DFT results

Within DFT-LDA, SrReF6 (space group Fm-3m) (remark: doubtful) is found to have an average electron effective mass of 3.50 m_e.
Within r2SCAN+rVV10, the (110) facet of Ti2MnIn (space group P4/mmm) (8.5 Å film) is found to have a density of states within about 0.2 eV of the Fermi energy of 0.627 states/eV per atom.
Within MACE-MPA-0 (machine-learned potential), AgAlSiSe4 (space group I-4) is found to have a ΔHf of -0.5 eV/atom.
The (10-10) surface of ZrNi2Si (space group P63/mmc) (10.2 Å film) was studied in BEEF-vdW, where its density of states within about 0.2 eV of the Fermi energy equals 0.812 states/eV per atom.
The point defect V_Ir× (4-fold site) in La2MnIr3Si4 (space group P-4m2) (30-atom cell) was studied in GGA-PBEsol, where its density of states within about 0.4 eV of the Fermi energy equals 0.670 states/eV per atom, its spin polarization near the Fermi level equals -11.67 %, its cell spin magnetic moment equals 7.724 μ_B and its largest single-site spin moment (m_max) equals 2.700 μ_B.
Within HSE, the (101) surface of BaPt4Al4 (space group I4/m) (8.2 Å film) is found to have a vacuum work function of 3.9 eV.
Within rev-vdW-DF2, a sheet of Nb7S12 (space group C2/m) (1 layer) is found to have a ΔHf of -1.2 eV/atom.
The (0001) surface of CdO (space group P63/m) (5.6 Å film) was studied in HSE, where its calculated direct band gap equals 2.560 eV. In experiments on bulk CdO (cubic, Fm-3m), the smallest direct gap is 2.27 eV.
Zn2CuAg (space group Imma) was studied in r²SCAN (remark: doubtful: the cell and its end members may not have kept one structure), where its mixing enthalpy with respect to Fd-3m ZnAg and Fd-3m ZnCu equals 36.25 meV/atom.
Within HISS, the point defect W_Mo (next to 6 S) in MoVS3Te (space group P-6m2) (1 in 6) is found to have a cell spin magnetic moment of 6.009 μ_B and a largest single-site spin moment (m_max) of 1.257 μ_B.
Within r2SCAN+rVV10, the (11-20) facet of Co5NiCu (space group R3m) (6.1 Å film) (remark: doubtful: it includes the strain energy of another functional's geometry) is found to have a surface energy of 2.8 J/m^2.
Within DFT-LDA, SnHg3S4 (space group P-43m) is found to have a calculated E_gap of 0.2 eV.